Calculated properties

| compound | space group | theory | imaginary part of the dielectric constant due to interband transitions at 0.5 eV | imaginary part of the dielectric constant due to interband transitions at 0.75 eV | imaginary part of the dielectric constant due to interband transitions at 1 eV | imaginary part of the dielectric constant due to interband transitions at 1.25 eV | imaginary part of the dielectric constant due to interband transitions at 1.5 eV | imaginary part of the dielectric constant due to interband transitions at 2 eV |
|---|---|---|---|---|---|---|---|---|
| rhombohedral B1 S3 Se4 Y8 | #166 | r2SCAN meta-GGA | 55 | 22 | 11 | 9.7 | 9.6 | 5.4 |